Task: estimate the LDA result for Cs2NaInH6 (Fm-3m).
Answer: formation energy -0.27 eV per atom

Task: estimate the r2SCAN result for Ti3VC2N2 (Cmmm).
Answer: formation energy -1.39 eV per atom